First-principles data

Calculations on the recoil ejection of ZrCl3 from the surface of monoclinic ZrO2(-111), starting from the bare surface, with 2 Cl put in place of O at 5.3 per nm² (recoil group: whole ZrCl3, direction: outward normal, Zr-Cl bonds to surface: 3, depth of group's Zr below highest atom: 1.59 Å, cell: 1.33 nm², temperature: 0 K) with r²SCAN yield an average Zr-Cl bond length to the surface before the kick of 2.69 Å, a mean r(Zr-Cl) in the group before the kick of 2.34 Å, a group Bader charge q_Bader before recoil of 0.63 e, a Bader charge on the kicked Zr atom before the kick of 2.38 e and a pre-recoil average Bader net charge of the chlorine atoms bonded to it of -0.68 e.